ordered LiMg<sub>0.5</sub>Cd<sub>0.5</sub>Sb (space group P-4m2) by LAK → calculated smallest valence-to-conduction band gap at the same k-point 1.391 eV
intermetallic CoPt<sub>2</sub> (space group C2/m) by PBEsol → unit cell dimension a 4.613 Å, b-axis length 8.179 Å, lattice parameter c 2.692 Å, mass per unit volume 18.09 g/cm^3, ⟨d<sub>NN</sub>⟩ 2.641 Å, avg. distance from Co to its 12 NNs 2.681 Å
GaBNSb (space group P3m1), +1.2% biaxial strain in the (0001) plane by PBEsol (remark: doubtful) → direction-averaged ω<sub>p</sub> 2.735 eV, bare in-plane plasma frequency ω<sub>p</sub>,ab 3.070 eV, ħω_p,c 1.893 eV, bulk resistivity × MFP, c direction 73.30 10⁻¹⁶ Ω m²
PbCdS<sub>2</sub> (lead cadmium sulfide) (space group P3m1), on the lattice of PbCdSe2 by HSE06 → calculated band gap E<sub>g</sub> 1.84 eV
alpha-Mg by r²SCAN+D4 → calculated band gap E<sub>g</sub> 0.00 eV [experiment: band gap = 0 eV (hex, a metal, no gap)]
NaSnBr3 (space group Cmc21), +1% biaxial strain in the (010) plane by r²SCAN+rVV10 → unit cell dimension a 4.301 Å, b-axis length 20.25 Å, lattice parameter c 7.330 Å, mass per unit volume 3.969 g/cm^3, ⟨d<sub>NN</sub>⟩ 2.860 Å, minimum distance from Sn to its nearest neighbors 2.715 Å
anti-CdI2-type Ti<sub>2</sub>O by r²SCAN → in-plane ρ<sub>0</sub> × λ (⊥ c) 21.21 10⁻¹⁶ Ω m², bulk resistivity × MFP, c direction 11.02 10⁻¹⁶ Ω m²
CaCoMnGe<sub>2</sub> (calcium cobalt manganese germanide) (space group I-4m2), +0.5% biaxial strain in the (001) plane by PBEsol+DMFT → long-time d-shell moment in the paramagnet (maximum over sites) 2.274 μ_B, instantaneous d-shell moment (maximum over sites) 2.803 μ_B